Computed values

When N on O's site in BaO2 (C2/c) is calculated with HSE06, the transition level ε(+1/0) measured from the VBM is 1.29 eV, the transition level ε(+1/0) measured down from the CBM is 3.70 eV, the transition level ε(0/−1) measured from the VBM is 2.95 eV and the transition level ε(0/−1) measured down from the CBM is 2.04 eV. When an Y substitutional on Cd (YCd) in RbCdCl3 (Pnma) is calculated with r²SCAN+rVV10 with HSE06 band edges, the transition level ε(+1/0) measured from the VBM is 4.00 eV and the transition level ε(+1/0) measured down from the CBM is 1.12 eV.